First-principles data

Q: What does HSE03 give for Be_Au (next to 10 Au and 2 Sn) in Au₅Sn (space group R32) (1 in 20)?
A: The density of states within about 0.4 eV of the Fermi level is 0.239 states/eV per atom.

Q: What does PBEsol give for the WAlO₄(100) surface (space group Cmmm) (6.3 Å film)?
A: The surface energy is 1.86 J/m².

Q: What does HSE06 give for Mo_Ta (site 3 of 3) in Ta₃WO₆ (space group R3) (1 in 12) (remark: doubtful: the cells may differ in a second way, such as a distortion that only some of them made, so their differences needn't come from the stated change)?
A: The density of states within about 0.4 eV of the Fermi level is 0.171 states/eV per atom.

Q: What does PBEsol give for GaSc₂Al₂N₅ (space group C2/m)?
A: The volume is 9.7 Å³ per atom.

Task: estimate the LDA result for the (110) surface of Ca4AuSnN2 (space group Amm2) (7.1 Å film).
Answer: work function 2.93 eV

Q: What does MACE-MPA-0 (machine-learned potential) give for NaCl-type InSe?
A: The shear modulus (Hill average) is 16.20 GPa, the Young's modulus (Hill average) is 42.02 GPa, the elastic constant C11 is 69.11 GPa, the elastic constant C12 is 17.16 GPa, the elastic constant C44 is 11.70 GPa and the Poisson's ratio (Hill average) is 0.297.

Task: estimate the EV93 result for a sheet of Nb2W2O11 (space group R-3m) (1 layer).
Answer: electron affinity 5.96 eV

Task: estimate the PBEsol result for the BaIrIn₂(001) surface (space group Cmcm) (4.0 Å film).
Answer: work function 3.43 eV

Task: estimate the r2SCAN+D4 result for KInO₂ (space group P6₃/mmc) (remark: doubtful).
Answer: hole mass (harmonic mean over directions) 1.734 m_e

Task: estimate the PBEsol result for LaYO₄ (space group Cm).
Answer: lowest optical phonon at the zone centre (negative if imaginary) 118.3 cm⁻¹

Q: What does r2SCAN+rVV10 give for an ultrathin sheet of Zr₄SnSe₁₀ (space group C2/m) (1 layer)?
A: The ionization potential is 6.07 eV.

Task: estimate the r2SCAN result for the (100) surface of CrRh2Co (space group I4/mmm) (7.4 Å film).
Answer: net moment 1.33 μB per atom

Task: estimate the PET-OMAD-S (machine-learned potential) result for the (010) surface of La3Al2Sn2 (space group Immm) (9.1 Å film).
Answer: surface energy 0.83 J/m²

Task: estimate the PET-MAD-S 1.6 (machine-learned potential) result for Ga₃AlAs₃Sb (space group Cm).
Answer: volume 24.3 Å³ per atom

Task: estimate the SevenNet-0 (machine-learned potential) result for Zr_Eu in EuIrAl₄Si₂ (space group P4/mmm) (1 in 4).
Answer: substitution energy 1.08 eV

Task: estimate the r2SCAN result for LaRuSbO6 (space group P312).
Answer: energy of formation -2.08 eV per atom

Task: estimate the SOGGA result for the (110) surface of FeNi5 (space group P4/mmm) (10.4 Å film).
Answer: net moment 1.01 μB per atom

Q: What does AM05 give for D019 Ti₃In?
A: The density of states within about 0.4 eV of the Fermi level is 1.274 states/eV per atom.

Q: What does r2SCAN+SOC give for neutral Tl_Ag in PdAgTl₂Cl₆ (space group Fm-3m) (40-atom cell, from the pure elements) (remark: doubtful: it includes the strain energy of another functional's geometry)?
A: The defect formation energy is -0.35 eV.

Task: estimate the PBEsol result for TiTaAl (space group P6₃/mmc).
Answer: lowest optical phonon at the zone centre (negative if imaginary) 117.8 cm⁻¹

Task: estimate the r2SCAN result for a neutral O interstitial in Mg3Y3PdCuAl (space group P3) (27-atom cell, from the pure elements).
Answer: defect formation energy -4.79 eV

Q: What does PBEsol give for Hf₃Cr₃As₂P (space group P-6)?
A: The computed band gap is 0.00 eV.

Task: estimate the MACE-MPA-0 (machine-learned potential) result for SrCa₄Au₂ (space group P2₁/m).
Answer: energy of formation -0.50 eV per atom

Task: estimate the HSE03 result for a sheet of ScInTe3 (space group Cmc21) (2 layers).
Answer: computed band gap 1.08 eV